DFT results

When palladium ruthenium oxide (Pd$_2$RuO$_6$) (space group P4$_2$/mnm) is calculated with r2SCAN, the plasma frequency ω$_p$ is 1.58 eV, the rms electron group velocity at E$_F$ is 1.54 ×10⁵ m/s, the λ × ρ$_0$ is 35.8 ×10⁻¹⁶ Ω m², the min. plasma freq. is 1.49 eV, the maximum plasma frequency is 1.63 eV and the electrical resistivity times electron mean free path (ρ·λ) for transport along the best axis is 34.7 ×10⁻¹⁶ Ω m². We ran r2SCAN on TaMoRhPt intermetallic (space group Pmmm) and found that its optical dielectric constant (real part, 633 nm) is 7.8 and its imaginary dielectric function ε$_2$(633 nm) is 35. We ran r2SCAN on Au2 Ba1 O16 S4 (space group C2/m) and found that its 2p-projected electron count per O site in the occupied bands is 4.8 and its normalized first moment of the occupied O 2p projected density of states about the VBM is -3.08 eV. When francium platinum oxide (Fr$_3$Pt$_2$O$_4$) (space group Cmcm) is calculated with r2SCAN, the avg. Bader vol. (Fr) is 37.1 Å³, the avg. Bader vol. (Pt) is 21.4 Å³ and the avg. Bader vol. (O) is 13.7 Å³. We ran r²SCAN+U on nickel niobium oxide (NiNb$_2$O$_6$) (space group P1) and found that its mean Bader effective charge Q$_B$ of Ni is 1.40 e, its mean Bader effective charge Q$_B$ of Nb is 2.87 e and its mean Bader effective charge Q$_B$ of O is -1.19 e. When C12H14AgN7O3 (space group C2/c) is calculated with r²SCAN+rVV10, the m$_e$* is 17.00 m₀. We ran r2SCAN on V$_8$WMo$_4$ intermetallic (space group Cm) and found that its 3d-projected electron count per V site in the occupied bands is 3.9, its centroid of the occupied V 3d PDOS (E$_F$ = 0) is -1.47 eV, its 5d-projected electron count per W site in the occupied bands is 5.0, its centroid of the occupied W 5d PDOS (E$_F$ = 0) is -2.49 eV, its 4d-projected electron count per Mo site in the occupied bands is 5.4 and its centroid of the occupied Mo 4d PDOS (E$_F$ = 0) is -2.46 eV. We ran r²SCAN+rVV10 on strontium zinc hafnium selenide (Sr$_2$ZnHfSe$_5$) (space group Cmc2$_1$) and found that its m$_e$* is 0.47 m₀. We ran r2SCAN on MgAg$_8$Ga$_6$ intermetallic (space group R$\bar{3}$) and found that its avg. Bader vol. (Mg) is 8.3 Å³, its avg. Bader vol. (Ag) is 20.2 Å³ and its avg. Bader vol. (Ga) is 17.6 Å³. We ran r²SCAN+U on strontium chromium niobium oxide (Sr$_4$CrNb$_3$O$_{12}$) (space group Im$\bar{3}$m) and found that its 4d-projected local density of states at the Fermi level per eV per strontium atom is 0.026, its 3d-projected local density of states at the Fermi level per eV per chromium atom is 0.082, its 4d-projected local density of states at the Fermi level per eV per niobium atom is 0.91 and its 2p-projected local density of states at the Fermi level per eV per oxygen atom is 0.059. We ran HSE06 on protactinium neptunium nitride (Pa$_6$NpN$_{12}$) (space group R$\bar{3}$) and found that its computed electronic band gap is 2.80 eV. We ran r2SCAN on yttrium boride (Y$_2$B$_5$) (space group P2$_1$/c) and found that its color coordinate L* is 71, its CIELAB a* is 0.00, its CIELAB b* is 2 and its chroma C* is 2.